O vacancy with extra H near the As-terminated In0.5Ga0.5As(001)/Al2O3 interface, 1.0 Å into the amorphous Al2O3 from interface 1, the upper As-terminated (001) face of In0.5Ga0.5As against Al2O3 by HSE (remark: one site in one model) => total spin magnetic moment (q = -1) 0.00 Bohr magnetons, shortest interatomic distance from the H atom to a bonded neighbour, Al, charge state -1 1.575 Å, IAO atomic charge of H for the defect in charge state -1 -0.24 e
Si–O scission in Si(OH)F2-OH by H2PO4⁻(aq), 3 further explicit waters, etchant at 1 mol/L, associative path by LC-ωPBE-D3(BJ)/SMD//B3LYP-D4 (remark: this method missed its lab check) => G(reactant complex) − G(separated reactants) at 25 °C -12.0 kJ/mol, activation free energy from the separated reactants to the first transition state (Si–O bond formation) at 25 °C 8.0 kJ/mol, Gibbs free energy of the first intermediate (adduct) relative to the separated reactants at 25 °C -9.2 kJ/mol, ΔG(separated reactants → TS2) at 25 °C (H transfer) 16.4 kJ/mol, free energy of intermediate 2 (an adduct) with respect to the isolated reactants at 25 °C 16.6 kJ/mol, ΔG(separated reactants → Si-O cleavage TS3) at 25 °C 29.4 kJ/mol